Computed values

Compound & Case & Functional & Remark & Result \\
\hline
(2×1) Si(100) with F on every dimer atom, one each & etch step F(g) → F (on the site's own Sn), with none of the surface's bonds parted (the first reaction of F• near the Sn-Si back bond of (*Si)2SnF2; once the site has reacted with 1 F2; Sn in place of the reacting Si atom), surface unit cell of 1.18 nm² & r2SCAN+rVV10 & not checked against measurements; its electronic state is in doubt & energy change from the separated reactants to the product -3.25 eV \\
α-cristobalite SiO2(101) with 4.9 single silanols per nm² & band of the O-H stretch of hydrogen-bonded OH bonded to Si (one mode per cell) at the reacting site before the step Zr-O-H* + Hf(NMe2)4 → Zr-O-Hf(NMe2)3* + HNMe2 (earlier: ZrCl4 binds at O-H and loses Cl as HCl, then H2O replaces the grafted group's Cl with OH, releasing HCl (three times)), 1.6 nm² cell & PBEsol & such values missed their lab check in r2SCAN+rVV10 & ν̃_harm 3113 cm^-1 \\
gas-phase dissociative ionization e⁻ + CrO2(NMe2)2 → CrO(NMe2)2 + O⁺ + 2 e⁻ & - & PBE0-D3(BJ)//ωB97X-D3(BJ) & not checked against measurements; the double hybrid and the other functionals disagree & thermochemical reaction threshold ΔE(0 K) 18.52 eV \\
perovskite BaZrO3 with 2 Zr replaced by Sn in a supercell of 8 formula units & SG P4/mmm, 1 SQS cell, unstressed & r2SCAN+rVV10 & not checked against measurements; its symmetry isn't settled & avg. bond distance for Ba 2.953 angstrom; shortest nearest-neighbour bond length at Ba sites 2.931 angstrom; effective coordination number (ECN) of barium 12.0; Δr_max(Ba) from the ideal site 0.02 angstrom; avg. bond distance for Sn 2.075 angstrom; shortest nearest-neighbour bond length at Sn sites 2.067 angstrom \\